reaction Cu(cod)* → Cu(cyclo[CH2CH2CHCHCH2CHCHCH])* + H* on Cu(111), cod: 1,5-cyclooctadiene by r2SCAN+rVV10//rev-vdW-DF2 (remark: this method puts whole depositions too far uphill) => reaction energy at infinite separation of the adsorbed species 0.77 eV
the reaction Mo((CH3)3CN)2Cl2* + Si* → Mo((CH3)3CN)2Cl* + SiCl* on Mo(110) by RPBE//rev-vdW-DF2 (remark: this method puts whole depositions too far uphill) => reaction energy at infinite separation of the adsorbed species 0.38 eV
the reaction SiF3I* → SiF2I* + F* on Si-terminated NiSi2(111) by optB88-vdW//rev-vdW-DF2 (remark: not checked against measurements) => reaction energy at infinite separation of the adsorbed species -0.72 eV
the reaction HCOO* → HCO* + O* on Rh(111) by rev-vdW-DF2 (remark: not checked against measurements) => reaction energy at infinite separation of the adsorbed species 0.29 eV
reaction Ti(CH3CH(CH3)OH)(CH3CH(CH3)O)N* → Ti(CH3CH(CH3)O)N* + CH3CH(CH3)OH* on N/Ti-terminated TiN(100) by rev-vdW-DF2 (remark: this method puts whole depositions too far uphill) => reaction energy at infinite separation of the adsorbed species 0.83 eV
SiICH3* → CH3* + SiI* on Si-terminated NbSi2(10-12) by optB88-vdW//rev-vdW-DF2 (remark: not checked against measurements; a pose with a barely broken bond is lower) => reaction energy at infinite separation of the adsorbed species -0.47 eV
dried amorphous SiO2, with strained, exposed Si and 1.4 free OH per nm², reaction PH3 → PH2* + H* (with the H going to the surface's O, opening one of the surface's Si-O bonds), 1.45 nm² cell by r2SCAN+rVV10 (remark: not checked against measurements; one patch of a glass that a learned potential made; the slab has a lower form) => energy of the adsorbed products relative to the separated reactants -1.18 eV
clean (110) facet of W, reaction C2F3O* → CF3* + CO* at a full inhibitor layer of CF3COOH (bound by CF3COOH → C2OF3* + O* + ½ H2; 3.4 per nm²), lateral cell area: 1.48 nm² by RPBE//r2SCAN+rVV10 (remark: r2SCAN+rVV10 missed its lab check on layers' densities and losses; the products may lie far above their lowest places) => heat of reaction at the DFT energy level (ΔE), to adsorbed products 1.17 eV